Computed values

We ran DFT-r2SCAN on orthorhombic Pd4Si (Cmmm) (remark: doubtful: two programs disagree under PBEsol) and found that its 193 nm refractive index is 1.222. When Ag2BiSb (Pmma) (1 + 1 superlattice) is calculated with DFT-PBEsol, the 193 nm refractive index is 0.811 and the extinction coefficient κ (λ = 193 nm) is 1.938.